We ran GW (G0W0@PBE) on WZ AlAs and found that its calculated electronic band gap is 2.41 eV. Experiment gives AlAs (F-43m) a band gap of 2.17 eV (indirect, approximate). We ran revPBE on MgCdZn4O6 (P2/m) (+0.8% biaxial strain in the (001) plane) and found that its calculated electronic band gap is 0.73 eV. We ran DFT-LDA on intermetallic HfCo4Al8 (I4/mmm) (biaxially strained by +1.5% in the (110) plane) and found that its calculated electronic band gap is 0.00 eV. We ran WC on zirconium niobium oxide (ZrNbO4) (P-4m2) and found that its calculated electronic band gap is 0.00 eV.